Within harmonic transition-state theory on optB88-vdW//rev-vdW-DF2, Ir–C2H4 bond cleavage in adsorbed Ir(C2H4), giving Ir* + C2H4*, on Ir(211) (remark: the same calculation in rev-vdW-DF2 missed its lab check on barriers) is found to have a log10 of the forward rate constant in s⁻¹ (200 °C) of 5.2, a log10 of the forward rate constant in s⁻¹ (300 °C) of 6.5, a log10 of the forward rate constant in s⁻¹ (400 °C) of 7.3 and a log10 of the backward rate constant in s⁻¹ (300 °C, per site at unit coverages) of 7.3.
Within LAK on r2SCAN geometries, an O atom (bonded to 1 In, 1 Ga and 1 Zn; 2.74 Å from the defect) at interstitial H (charge +1; as a hydroxyl; nearest metals Ga at 2.3 Å, Zn at 2.4 Å, Ga at 2.5 Å, Ga at 2.9 Å and In at 3.3 Å) in amorphous oxide with a metal composition of In:Ga:Zn = 2:1:2 (remark: such values missed their lab check; a learned potential made the glass; includes a lasting rearrangement of the glass) is found to have a quadrupole coupling C_Q of ¹⁷O of 4.22 MHz.
a two-atom system of uncharged Sr and Rh in free space (lowest-energy electronic solution found) was studied in scalar-relativistic r2SCAN, where its highest occupied orbital energy (2.2 Å apart) equals -3.10 eV.
Ru(acac)3* → Ru(CH3C(O)CHC(CH2)O)(acac)2* + H* on Ru(10-15) (acac: acetylacetonate) was studied in optB88-vdW//rev-vdW-DF2 (remark: this method puts whole depositions too far uphill), where its reaction energy (each species adsorbed separately) equals -0.68 eV.
Within r2SCAN+rVV10, the band of the twist of SiH2 bonded to two Si (one mode per cell) at the reacting site before the step Cl* + H* → HCl(g) (with both atoms from the first of two neighbouring top atoms that aren't dimerised (SiH-Cl and SiH-H); each site atom also has an outer H) on (2×1) Si(001) with H termination everywhere else (cell area 2.4 nm²) (remark: not checked against measurements; this method's intensities are noisy on Si and Ge, and weak ones by twofold or more) is found to have an infrared intensity (per cell, field normal to the surface) of 0.4 km/mol.
Al(CH3)Cl* → Al(CH3)* + Cl* on Mo(111) was studied in harmonic transition-state theory on r2SCAN+rVV10//rev-vdW-DF2 (remark: the same calculation in rev-vdW-DF2 missed its lab check on barriers), where its log10 of the forward rate constant in s⁻¹ (200 °C) equals 10.3, its log10 of the forward rate constant in s⁻¹ (300 °C) equals 10.7, its log10 of the forward rate constant in s⁻¹ (400 °C) equals 11.0 and its log10 of the backward rate constant in s⁻¹ (300 °C, per site at unit coverages) equals 7.8.
the gas-phase reaction Ti(SiMe3)Cl3 → TiCl3 + SiMe3 was studied in r2SCAN-D4//PBE0-D3(BJ) (remark: not checked against measurements), where its bond dissociation enthalpy at 298 K equals 183.6 kJ/mol.
Within LAK ΔSCF on r2SCAN geometries, a hydroxyl's O at interstitial H (charge -1; with two electrons trapped on metals) in amorphous In-Ga-Zn oxide (In:Ga:Zn = 2:1:3) (remark: a learned potential made the glass; most sites may ionize in a larger cell; most sites include a lasting rearrangement of the glass; most sites are probably less stable than at charge +1) is found to have a scatter (1σ) of the core-level O 1s binding-energy shift (over 8 sites) of 0.48 eV.
The reaction AlMe2(OiPr) → AlMe(OiPr)* + Me* (AlMe2(OiPr) = isopropoxodimethylaluminium) on bare W(110) (1.13 nm² cell, gas at 10 Pa) was studied in transition-state theory on r2SCAN+rVV10 (remark: this method missed its lab check on sticking probabilities; an unconfirmed saddle; the product can fall back, so it assumes a further step that takes 1 s; with estimated vibrations), where its log10 of the net rate per site in s⁻¹, ignoring competing reactions (150 °C) equals 4.4, its log10 of the net rate per site in s⁻¹, ignoring competing reactions (250 °C) equals 4.3, its log10 of the net rate per site in s⁻¹, ignoring competing reactions (350 °C) equals 4.0 and its log10 of the net rate per site in s⁻¹, ignoring competing reactions (450 °C) equals 3.6.
Within r2SCAN+rVV10, the reaction O-AlMe2* + OH → O-AlMe(OH)* + Me (ligand's substitution by a radical; following O-H* + AlMe3 → O-AlMe2* + CH4; the grafted Al is bonded to one O and one OH of the surface) on (101) face of α-cristobalite (SiO2) bearing 4.9 single silanols (≡Si–OH) per square nanometre (1.63 nm² supercell) is found to have a highest occupied level of the slab (after the step, with any gaseous product gone, relative to vacuum) of -7.32 eV, a lowest unoccupied level of the slab (after the step, with any gaseous product gone, relative to vacuum) of -1.45 eV and a change in the cell's outward dipole (after the step, with any gaseous product gone, from the surface before the step) of 0.18 e Å.
Within HSE06 ΔSCF on r2SCAN+rVV10 geometries, a surface Al atom (bonded to 5 O, and to N of the adsorbate; 1.8 Å below the adsorbate-free surface's top heavy atom) beside intact adsorbed SiH3(NEt2) on amorphous Al2O3 with 7.2 OH per nm² (coverage 0.90 per nm²) (remark: its lab check passed, but had no case like this; one small patch, and a learned potential made the glass; the surface is metastable, as it has a lower form) is found to have a core-level Al 2p3/2 binding-energy shift (relative to the substrate's own line) of 0.70 eV.
Ca and Si co-doped wurtzite GaN (12.5% and 12.5% of cation sites, respectively) (zero pressure, single Ga36Ca6Si6N48 SQS realization, uniform (no nucleation or domain walls) switching through the layered hexagonal structure) was studied in LDA (remark: the same calculation in r2SCAN+rVV10 missed its lab check; real films switch at far lower fields), where its intrinsic coercive field from the path's steepest slope (forward) equals 40.5 MV/cm and its intrinsic coercive field from the path's steepest slope (backward) equals 41.5 MV/cm.
Within PBEsol on HSE06 geometries, a defect pair of a fluorine interstitial defect and a substitutional boron impurity at the carbon site (F_i–B_C) in 4H-SiC (4H polytype, charge +1, spin 1/2, on the quasi-cubic site of C, about Cs symmetry, nucleus: Si with 3 C at 1.84 to 1.87 Å and 1 B at 2.08 Å, 2.08 Å from the atom with the most spin) (remark: the isotropic part lacks core polarization) is found to have an isotropic ²⁹Si hyperfine coupling a of -32.7 MHz and an axial ²⁹Si hyperfine coupling b (A∥ = a + 2b) of -22.8 MHz.
Within PBEsol, polar orthorhombic ZrO2 (space group Pca2_1) with 12.5% of the cations replaced by La and 6.25% of the anions replaced by F (at zero stress, single quasirandom Zr28La4O60F4 supercell without domain walls, tensor axes: 1 long axis, 3 along P (P = 0 in fluorite)) (remark: not checked against measurements) is found to have an elastic constant C44 of 73 GPa, an elastic constant C55 of 68 GPa and an elastic constant C66 of 90 GPa.
Within DD-PBE0 on HSE06 geometries, a gallium vacancy (V_Ga) in zinc blende GaP (space group F-43m) (charge -2, spin 1/2, about C3v symmetry, nucleus: Ga with 4 P at 2.33 to 2.40 Å, 5.8 Å from the atom with the most spin, mean of 3 alike) is found to have a net spin on the atom (in its Voronoi cell) of 0.011 electrons.
a single Si adatom on bare GaN(10-10) was studied in PBEsol (remark: not checked against measurements; the adatom is metastable, as it's lower once it enters or rearranges the surface), where its adsorption energy from the free atom (negative if bound) equals -3.684 eV.
Within DD-PBE0 on r2SCAN geometries, an extra Li atom in amorphous SiBCN with 8% H (Fermi level at mid-gap) (remark: not checked against measurements; the glass is a bond-switching model; the guest binds to a flaw of the glass in some cells) is found to have a most stable charge state of 1 e.
the dissociation of adsorbed RhCl(CO)2 into adsorbed Rh(CO)2 and Cl on H-precovered Rh(111) (11.9 H atoms per nm²) (surface cell area 1.01 nm²) was studied in r2SCAN+rVV10//rev-vdW-DF2 (remark: the same calculation in rev-vdW-DF2 missed its lab check on clean surfaces' barriers; the slab's lower magnetic state isn't used), where its activation barrier from the adsorbed reactant equals 0.37 eV, its energy of the transition state relative to the gas-phase reactant equals -2.82 eV and its energy of the transition state less that on the clean surface, both relative to the gas equals 1.06 eV.
the gas-phase dissociation SiFClI⁺ → SiFI⁺ + Cl was studied in ωB97M-V//ωB97X-D3(BJ) (remark: not checked against measurements), where its dissociation energy at 0 K equals 4.45 eV.
the reaction TaHCl4(g) → TaHCl3(g) + Cl(g) was studied in PBE0-D3(BJ)//ωB97X-D3(BJ) (remark: not checked against measurements), where its bond dissociation energy at 0 K equals 4.00 eV.
Within LDA, Si-doped polar orthorhombic HfO2 (Pca2₁) with Si on 6.25% of cation sites ((001) film under -2% biaxial strain, one quasirandom Hf30Si2O64 supercell, lowest of the unconstrained polarization-reversal paths found, 32 f.u. reversed) (remark: not checked against measurements; the saddle is unconfirmed) is found to have a switching barrier of 14.5 meV per formula unit.
a single Ge-for-Ta substitution 3.7 Å deep in the N-terminated ε-TaN(10-11) slab was studied in rev-vdW-DF2 (remark: this method missed its lab check on pure metals; metastable, as a structure with a displaced host atom lies lower), where its substitution energy (Ge taken from solid Ge, Ta returned to solid Ta) equals 5.48 eV.
Within PBE0-D3(BJ)/SMD//B3LYP-D4, Si-Si dimer bond cleavage by aqueous HF2⁻ at SiF-Si in the H-terminated nine-atom Si(100) cage cluster model of silicon (extra explicit waters: 3, etchant: 1 M, mechanism: associative) (remark: this method missed its lab check) is found to have a Gibbs energy of the product complex relative to the separated reactants (25 °C) of -72.1 kJ/mol.
The mean line of the regular O atoms 3 to 5.5 Å from the metal in the orthorhombic Hf0.5Zr0.5O2 in a stack of orthorhombic Hf0.5Zr0.5O2 film between (001)-oriented tungsten electrodes was studied in PBEsol ΔSCF on r2SCAN geometries (remark: one small model of the interface; the oxide's binding energies are probably too high), where its core-level O 1s binding energy (from the Fermi level, calibrated to one measured line) equals 531.21 eV.
Within r2SCAN-D4//ωB97X-D3(BJ), the gas-phase ion-pair formation e⁻ + WF5(OEt) → WF5⁻ + OEt⁺ (rearranged) + e⁻ (remark: not checked against measurements) is found to have a thermochemical threshold energy at 0 K of 8.40 eV.
CsCl-structured OsAl(110) with a thin TiN capping layer made by melt-quenching (surface cell of 102 Å², layer of 43 atoms/nm², ensemble average over 2 samples) was studied in r2SCAN (remark: not checked against measurements; a learned potential made the layer; the bare face reconstructs in this cell; so thin a layer can crystallize, which makes the result depend on the cell), where its fraction of reflected electrons that keep their in-plane wavevector equals 0.65 and its fraction of electrons reflected into another band equals 0.30.
the gas-phase dissociative ionization e⁻ + n-Si4H10 → SiH3SiH2SiH2SiH2⁺ (rearranged) + H + 2 e⁻ (parent molecule: tetrasilane) was studied in B2GP-PLYP-D3(BJ)//ωB97X-D3(BJ) (remark: not checked against measurements), where its thermochemical threshold energy at 0 K equals 10.04 eV.
the SiHNH + H dissociation channel of the isolated SiH2=NH molecule (parent molecule: silanimine) was studied in ωB97M-V//ωB97X-D3(BJ) (remark: not checked against measurements), where its bond dissociation energy at 0 K equals 3.41 eV.
gaseous SiF3(Me-amd) (name: (N,N'-dimethylacetamidinato)trifluorosilane) was studied in ωB97M-V without VV10//ωB97X-D3(BJ), where its dipole moment equals 6.88 D.
the gas-phase dissociative ionization e⁻ + SnCpMe3 → SnCpMe2 + CH3⁺ + 2 e⁻ was studied in r2SCAN-D4//ωB97X-D3(BJ) (remark: not checked against measurements), where its thermochemical threshold energy at 0 K equals 12.73 eV.
Within r2SCAN ΔSCF on r2SCAN+rVV10 geometries, a surface Ru atom (bonded to 6 Al and 4 Ru, and to C of the adsorbate; 0.1 Å above the adsorbate-free surface's top heavy atom; one of 2 alike) beside reacted CF2 (split into CF (on Ru) and F (on Al)) on pristine RuAl (110) facet (surface concentration Γ = 1.00 nm⁻²) (remark: its lab check passed, but had no case like this; other products may be lower) is found to have a core-level Ru 3d5/2 binding-energy shift (relative to the substrate's own line) of 0.46 eV, an initial-state part of the Ru 3d5/2 shift (relative to the substrate's own line) of 0.44 eV and a final-state (screening) part of the Ru 3d5/2 shift (relative to the substrate's own line) of 0.02 eV.
the gas-phase dissociative electron attachment e⁻ + ZnMe(iPr) → Zn(iPr) + CH3⁻ was studied in B2GP-PLYP-D3(BJ)//ωB97X-D3(BJ) (remark: not checked against measurements), where its thermochemical threshold energy at 0 K equals 2.96 eV.